First-principles data

Within r²SCAN, Y3Cu4Au2 (C2/m) is found to have a N(EF) with SOC of 0.56 per eV per atom.
monoclinic C8H18N2NiO6 (P21) was studied in r²SCAN+rVV10, where its first-neighbor distance r(H–O) equals 0.98 angstrom, its first-neighbor distance r(N–H) equals 1.02 angstrom, its first-neighbor distance r(H–C) equals 1.09 angstrom, its first-neighbor distance r(C–O) equals 1.25 angstrom and its first-neighbor distance r(Ni–O) equals 2.05 angstrom.